formula	symmetry	system	method	remark	result
zirconium disilicide	Cmcm	cleavage on the (101) plane, C49 structure (c < a < b), atoms of the cut plane divided between the halves, one face ending in Si, the other in Zr and Si	r2SCAN	this cut was chosen for its relaxed work, and a flat one may break fewer bonds	cohesive stress at a rigid separation of 0.15 Å 14.0 GPa; cohesive stress at a rigid separation of 0.3 Å 21.7 GPa; cohesive stress at a rigid separation of 0.45 Å 25.0 GPa; cohesive stress at a rigid separation of 0.56 Å 25.5 GPa; cohesive stress at a rigid separation of 0.6 Å 25.5 GPa; cohesive stress at a rigid separation of 0.8 Å 23.4 GPa
hydroxylated α-cristobalite SiO2(101) with 4.9 single silanols per nm²	-	etch step (*CH2)(*O)2SiF + HF(g) + NH3(g) → (*O)2SiF2 + *CH3 + NH3(g) (HF breaking the Si-C back bond, with NH3 as the proton's relay; CH2 in place of one of the site's O neighbours), surface area of 1.63 nm² per cell	transition-state theory on r²SCAN+rVV10	this method missed its lab check on barriers	log10 of the rate constant (s⁻¹) from the adsorbed state at 25 °C -24.3; log10 of the rate constant (s⁻¹) from the adsorbed state at 250 °C -8.7; log10 of the rate constant (s⁻¹) from the adsorbed state at 600 °C -0.3
monoclinic zirconium(IV) oxide	P2_1/c	N_O-Hf_Zr complex, charge +2, spin 1/2, on the O site with 3 Zr at a mean 2.09 Å, about C1 symmetry, nucleus: N with 1 O at 1.38 Å, 1 Zr at 2.16 Å and 1 Hf at 2.24 Å, part of the defect and with the most spin	r²SCAN on HSE06 geometries	-	¹⁴N nuclear quadrupole coupling constant -6.80 MHz; atomic spin population (Voronoi partitioning) 0.759 electrons
reaction Mo(PhEt)2* → Mo(PhEt)* + PhEt* on Mo(110) precovered with 0.6 PhEt per nm²	-	1.75 nm² cell, PhEt: ethylbenzene	harmonic transition-state theory on r²SCAN+rVV10//rev-vdW-DF2	the same calculation in rev-vdW-DF2 missed its lab check on clean surfaces' barriers; the path may rise further; any barrier to entering the layer is left out; only an estimate, as no saddle converged; may be too fast, as any rise to the separated fragments isn't counted	log10(reaction probability per collision from the gas) at 300 °C, site blocking by the layer ignored 0.0
1L SnSiSeTe (SnS-type, top Si/Se, bottom Sn/Te)	-	undistorted form, lattice and atoms fully relaxed	PBEsol	not checked against measurements; the gap closes away from the polar form, so it's sensitive to the k-mesh	energy relative to the polar phase 212.29 meV per 4-atom cell
interstitial H near the interface of Al2O3 on cation-terminated In0.5Ga0.5As(001)	-	0.6 Å into the amorphous Al2O3 from interface 1, the upper cation-terminated (001) face of In0.5Ga0.5As against Al2O3, bonded to 1 O at charge +1, bonded to 1 O at charge -1	TASK	one site in one model; shallow levels aren't counted	equilibrium defect charge state across the full band gap of In0.5Ga0.5As 1 e
AlN:Y (8.33 cat%), layered hexagonal structure with the layers fixed flat	-	wz (0001) in-plane lattice, ε∥ = 0%, 1 SQS, Al44Y4N48	r2SCAN	not checked against measurements	a-axis lattice parameter 3.170 angstrom; c 4.540 angstrom
substitutional lanthanum on an titanium site in a-Ru50Ti50	-	averaged over sites	r2SCAN	a learned potential made the glass	Bader charge on the La atom 0.78 e; volume assigned to lanthanum by Bader partitioning of the charge density 19.0 Å^3; on-site magnetic moment of La 0 Bohr magnetons; nearest-neighbor distance of La 2.55 angstrom
a-InGaZnO (In:Ga:Zn = 3:1:1)	-	O atom (bonded to 2 In, 1 Ga and 1 Zn at 1.90 to 2.30 Å), defect-free, melt-quenched sample 5	HSE06 on r²SCAN geometries	such values missed their lab check; a learned potential made the glass; the sign means little, as η is near 1	¹⁷O C_Q -2.35 MHz
ordered In0.25Al0.75P	P-43m	Cu_Al, alloy with ordered site occupancies	HSE06	-	nearest-neighbour distance dNN of Cu (neighbour: P), charge 0 2.33 angstrom; Cu displacement from the ideal lattice site, charge state 0 0.02 angstrom; nearest-neighbour distance dNN of Cu (neighbour: P), charge -1 2.34 angstrom; Cu displacement from the ideal lattice site, charge state -1 0.01 angstrom; nearest-neighbour distance dNN of Cu (neighbour: P), charge -2 2.33 angstrom; Cu displacement from the ideal lattice site, charge state -2 0.01 angstrom
the reaction Al(CH3CH(CH2)CH3)(Cp)* → Al(CH3CH(CH2)CH3)* + (Cp)* on Al-terminated NiAl(100)	-	-	RPBE//rev-vdW-DF2	this method puts whole depositions too far uphill; an adsorbate's ring lies on the surface, and has nearly left its metal	ΔE of reaction with adsorbates at infinite separation -1.32 eV
Si27C18O45H54 model of porous organosilicate glass (SiCOH) with two methyls for every three silicon atoms	-	reaction Si-O + CH3OH → Si-OCH3 + H-O of one molecule with one Si-O bond, for one reaction site picked to give a low-energy product, where O joining 2 Si at 138° is displaced from Si bonded to 3 O and 1 C, breaking a 1.63 Å bond	rev-vdW-DF2 on r²SCAN+rVV10 geometries	barely checked against measurements; the glass is a bond-switching model; probably about 0.2 eV too low, to judge by coupled cluster on molecules; the highest of 2 saddles; a higher saddle may lie on the way	barrier height ΔE‡ relative to the infinitely separated molecule and glass 1.08 eV; energy barrier relative to the most stable pre-reaction complex at the bond 1.46 eV
−1.5% in-plane-strained GaN(10-10) with no spectator adsorbates	-	reaction H* + H* → H2(g) (recombinative desorption) at two bonded surface atoms (Ga-H and N-H), A = 1.28 nm² per surface cell	r²SCAN+rVV10	this method missed its lab check on barriers	Ea 2.53 eV; reverse barrier from the adsorbed products 0.73 eV
tetragonal strontium titanium trioxide	-	Mo_Ti, N↑ − N↓ equivalent to 1 μB at q = +1 and 2 μB at q = 0	HSE06	the carrier changes its orbital on the way; depends on the cell's size; may include a distortion of the host itself; such barriers missed their lab check, and real ones can be far lower	classical thermal barrier for electron capture from the 1D configuration-coordinate model, starting charge state +1 0.03 eV; Marcus-theory energy barrier to electron capture, initial charge +1 0.03 eV; non-radiative hole-capture barrier by Marcus theory, starting from charge state 0 1.01 eV
otherwise adsorbate-free Si(001)-(2×1)	-	reaction SiH2* → Si* + H2(g) (elimination from an adsorbed fragment; the group's H leaves with one of its own H atoms) bridging the two atoms of one dimer (Si and Si), A = 2.36 nm² per surface cell	rev-vdW-DF2//r²SCAN+rVV10	not checked against measurements; a higher saddle may lie on the way	E_act, greatest rise from an energy minimum to a first-order saddle point 1.56 eV; ΔE‡_rev, largest rise from a minimum to a saddle 0.22 eV
β-Si3N4(10-10) after N → 3 Br substitution at 4.5 sites/nm² on the clean surface	-	reaction N(surface) + 3 HBr(g) → 3 Br(surface) + NH3(g), surface area of 1.32 nm² per cell	rev-vdW-DF2//r²SCAN+rVV10	not checked against measurements; a rebuilt layer, which a real surface needn't reach	ΔEr averaged over coverage from 0 to this value -3.49 eV; average ΔE of reaction over the coverage range from 3.0 per nm² to the present coverage -3.26 eV
Si dangling bond with three Si back-bonds in the near-interface region of Si(001) covered by HfO2	-	0.6 Å into the Si from interface 1, the upper (001) face of Si against HfO2, total charge 0, reaction: Si-H → bare Si + H on a nearby anion	r²SCAN + transition-state theory with a kT/h prefactor	one path at one site in one model; the same calculation in HSE06 missed its lab check	log10 of the ZPE-corrected forward rate constant in s⁻¹ at 125 °C 2.0; log10 of the ZPE-corrected forward rate constant in s⁻¹ at 400 °C 6.7
Mo(PF3)6* → Mo(PF3)5* + PF3* on the Si-terminated (10-11) surface of hexagonal MoSi2	-	-	harmonic transition-state theory on r²SCAN+rVV10//rev-vdW-DF2	the same calculation in rev-vdW-DF2 missed its lab check on barriers	log10 of the reaction probability per incident gas molecule at 300 °C -12.2
bare Cu(111)	-	one impact of a neutral 25 eV Kr atom, incident along the normal, on a line that passes 0.71 Å from Cu at the top and 1.90 Å from Cu at the top, slab at 0 K, depths below the host's highest atom, negative above it	r²SCAN molecular dynamics	one trajectory, not a mean	instantaneous depth of the bombarding particle 1.3 fs into the trajectory -4.05 angstrom; instantaneous depth of the bombarding particle 9.8 fs into the trajectory -3.40 angstrom; instantaneous depth of the bombarding particle 18.4 fs into the trajectory -2.75 angstrom; instantaneous depth of the bombarding particle 27.1 fs into the trajectory -2.10 angstrom; instantaneous depth of the bombarding particle 36.3 fs into the trajectory -1.46 angstrom; instantaneous depth of the bombarding particle 40.8 fs into the trajectory -1.22 angstrom
amorphous In-Ga-Zn oxide (In:Ga:Zn = 1:4:1)	-	Ga atom (bonded to 4 O; 3.97 Å from the defect) at an O vacancy with one H 3.1 Å away (charge -1; as H on metal; the missing O was bonded to 3 Ga; the metals nearest to the vacant site are Ga at 1.6 Å, Ga at 2.3 Å, Ga at 2.6 Å, Ga at 3.0 Å and Zn at 3.2 Å)	r2SCAN	not checked against measurements; a learned potential made the glass; it may ionize in a larger cell; metals trap two of the electrons, and in HSE06 such forms are almost never as stable as charge +1; includes a lasting rearrangement of the glass; without the cell's charged background, about 0.2 eV higher per unit of positive charge; with the core hole its sign may differ	initial-state ΔBE(Ga 1s) vs. the Ga mean in the defect-free film 0.03 eV; Ga 1s binding energy shift without final-state effects, relative to the same atom in the absence of the defect 0.44 eV
gas-phase ligand exchange Ir(cod)Cp + AlH3 → IrH(cod) + AlH2Cp	-	cod: 1,5-cyclooctadiene	transition-state theory with Eckart tunneling on ωB97M-V//ωB97X-D3(BJ)	not checked against measurements; in ωB97M-V at 300 °C it's limited by the products' separation, so only an upper bound; one step's saddle wasn't found in DFT	log10 k_HPL at 100 °C (k in cm³/molecule/s) -28.5; log10 k_HPL at 200 °C (k in cm³/molecule/s) -23.9; log10 k_HPL at 300 °C (k in cm³/molecule/s) -20.9; log10 k_HPL at 400 °C (k in cm³/molecule/s) -18.8
adsorbed CH3NCH2 on the Al-terminated ZrAl3(110) slab in the D0₂₃ structure	-	-	RPBE//rev-vdW-DF2	the same calculation in rev-vdW-DF2 missed its lab check	Ead (negative = bound) -0.67 eV; formation energy referenced to gas-phase CH4, NH3 and H2 2.65 eV
a-InZnO (In:Zn = 5:1)	-	O atom (bonded to 4 In; 3.25 Å from the defect) at interstitial H (charge -1; as H on metal; nearest metals In at 1.7 Å, In at 1.8 Å, In at 2.7 Å, Zn at 3.4 Å and Zn at 3.6 Å)	r2SCAN	such values missed their lab check; a learned potential made the glass; usually not the lowest form at this charge	¹⁷O C_Q -1.65 MHz; quadrupolar asymmetry parameter ηQ 0.77
amorphous In-Ga oxide (In:Ga = 1:2)	-	In atom (bonded to 6 O; 3.50 Å from the defect) at interstitial H (charge -1; as H on metal; nearest metals Ga at 1.6 Å, In at 2.5 Å, Ga at 2.7 Å, Ga at 2.8 Å and In at 3.5 Å)	r2SCAN	such values missed their lab check, which had only other elements; a learned potential made the glass; usually not the lowest form at this charge; includes a lasting rearrangement of the glass	¹¹⁵In NMR quadrupolar coupling parameter C_Q -133 MHz; quadrupolar asymmetry parameter ηQ 0.78
reaction Cu(acac)2* → Cu(CH3C(O)CHC(CH2)O)(acac)* + H* on Al/Cu-terminated η2-CuAl(001) (axes b < c < a)	-	acac: acetylacetonate	RPBE//rev-vdW-DF2	it probably has a faster way to split	activation energy from the adsorbed reactant 0.86 eV; saddle-point energy with respect to the gaseous reactant -1.43 eV
a-GaZnO (Ga:Zn = 2:1)	-	Ga atom (bonded to 4 O; 3.60 Å from the defect) at an O vacancy holding one H (charge -1; as H on metal; the missing O was bonded to 3 Ga; nearest metals Ga at 1.5 Å, Ga at 1.7 Å, Ga at 2.1 Å, Zn at 3.6 Å and Ga at 3.6 Å)	r2SCAN	not checked against measurements; a learned potential made the glass; metals trap two of the electrons; without the cell's charged background, about 0.2 eV higher per unit of positive charge; with the core hole its sign may differ	initial-state ΔBE(Ga 1s) vs. the Ga mean in the defect-free film -0.14 eV; Ga 1s binding energy shift without final-state effects, relative to the same atom in the absence of the defect -0.09 eV
Zr-O bond breaking by H2O in the water-solvated Zr(OH)3-OZr(OH)3 cluster model of ZrO2	-	1 extra explicit H2O, pure water with no added etchant, hydrolytic mechanism	ωB97M-V/SMD//B3LYP-D4	this method missed its lab check; includes the metal's uptake of water; the metal may hold too few waters; forms with a further bridge, which can be much lower, were left out	G_rel of the reactant complex (RC) at 25 °C, with the infinitely separated reactants set to zero -30.7 kJ mol⁻¹; Gibbs energy of activation Δ‡G from separated reactants (zirconium–oxygen bond cleavage, T = 25 °C) 19.3 kJ mol⁻¹; free energy of the product complex with respect to the isolated reactants at 25 °C 17.6 kJ mol⁻¹
a-GaZnO (Ga:Zn = 1:1)	-	O atom (bonded to 1 Ga and 2 Zn at 1.79 to 1.94 Å), defect-free, melt-quenched sample 6	HSE06 on r²SCAN geometries	such values missed their lab check; a learned potential made the glass	¹⁷O C_Q 4.65 MHz
monoclinic gallium sesquioxide	-	In_Ga-Be_Ga complex, charge 0, spin 1/2, on the Ga site with 4 O at a mean 1.84 Å and the Ga site with 6 O at a mean 2.00 Å, about C1 symmetry, nucleus: O with 3 Ga at 1.85 to 1.94 Å, 2.77 Å from the atom with the most spin	DD-PBE0 on HSE06 geometries	-	¹⁷O A_iso -3.77 MHz; A_dip(¹⁷O) (A∥ = A_iso + 2A_dip) -3.85 MHz; ¹⁷O quadrupolar coupling constant CQ 6.90 MHz; atomic spin population (Voronoi partitioning) 0.019 electrons
SiH3N(CH3)2* on Co–Si-terminated CoSi(100) with 1.9 preadsorbed Cp groups per nm²	-	in-plane cell area 1.56 nm²	optB88-vdW//rev-vdW-DF2	the same calculation in rev-vdW-DF2 missed its lab check on clean surfaces; it may split as it lands; an adsorbed state may be short-lived; the clean surface's cell may differ in width	coverage-induced change in adsorption energy from the clean surface (positive if weaker) 0.14 eV
the aqueous cleavage of the Si-Si bond of SiH2F-SiH3 (a cluster model of silicon) by F⁻ with NH4⁺	-	3 further explicit waters, etchant at 1 mol/L, its parts already together, an alternative to the lowest path found, associative path	PBE0-D3(BJ)/SMD//B3LYP-D4	this method missed its lab check; rough, as a constrained structure stands in for a saddle	Gibbs free energy of activation ΔG‡ at 25 °C for the greatest climb from the reactants or any previously reached minimum 67.9 kJ mol⁻¹
added oxygen atom in amorphous Ru46W28N26	-	mean of per-cell values, not corrected for tunneling	RPBE + harmonic transition-state theory on rescaled r²SCAN geometries and vibrations	not checked against measurements; the glass itself settled at a site, which makes this unsure; a most stable site has a host atom moved to another place, and a lower one may have been missed; leaves out a cell with no converged saddle; for H in metallic glasses such barriers are mostly above the measured ones; a learned potential made the glass; may be off by several orders of magnitude	common logarithm of the diffusion coefficient D (m² s⁻¹) at 25 °C -40.5; common logarithm of the diffusion coefficient D (m² s⁻¹) at 100 °C -33.7; common logarithm of the diffusion coefficient D (m² s⁻¹) at 400 °C -21.7